At the r2SCAN meta-GGA level, Ti₆MoCo₅ intermetallic (space group Immm, orthorhombic) shows a magnetic moment of 0.25 μB/atom.
At the optB86b-vdW level, Sc2SnSb (space group R-3m) shows a magnetic moment of 0.00 μB/atom.
At the HSE06 hybrid DFT level, SnVO4 (space group Cmmm) shows a magnetic moment of 0.17 μB/atom.
At the r2SCAN meta-GGA level, O₂Sb (space group Pna2₁, orthorhombic) shows a magnetic moment of 0.00 μB/atom.